DFT results

| Formula | Space group | Functional | Result |
|---|---|---|---|
| Co3Pd5 | P4/mmm | r2SCAN | elongation of the equilibrium shape 1; flatness of the equilibrium shape 1.17; mean surface energy of the equilibrium shape 1.642 J/m²; formation energy of a 5 nm particle 0.178 eV per atom; sphericity of the equilibrium shape 0.94 |
| MgPt2Ga2 | P-3m1 | r2SCAN | shear modulus 43 GPa; Young's modulus 117 GPa |
| PbGeO3 | R-3 | r2SCAN, without spin-orbit coupling, over all directions | mean electron mass 0.61 m_e |
| ZrTi3 | P63/mmc | r2SCAN | shear modulus 45 GPa; Young's modulus 119 GPa |